Calculated properties

GeSi₂ in I4₁/amd, tetragonal
functional: DFT-HSE06
remark: doubtful: it includes the strain energy of another functional's geometry
formation energy from the elements: 0.01 eV atom⁻¹